Simulation summary

| compound | space group | system | functional | remark | result |
|---|---|---|---|---|---|
| YFe2Ge2 | I4/mmm, #139 | +1.5% biaxial strain parallel to (001) | PBEsol+DMFT | - | largest lasting moment of a d shell in the paramagnet 0.503 μB; largest instantaneous moment of a d shell 1.802 μB; mass enhancement of the quasiparticles 1.565 |
| Pt2Re2Se5Te3 | P3m1 | - | GAM | doubtful | largest spin moment on one atom 0.542 μB |
| MgCd3Te4 | I-42m, #121 | -1.5% biaxial strain parallel to (110) | HSE06 hybrid DFT | - | lattice constant a 6.531 Å; lattice constant c 12.88 Å; density 5.272 g/cm³; mean distance to the nearest neighbour 2.794 Å; shortest distance from Cd to its first shell of neighbours 2.822 Å; longest distance from Cd to its first shell of neighbours 2.834 Å |
| Hf5ZrSe3 | R3, #146 | - | rVV10 | - | formation energy -0.69 eV per atom |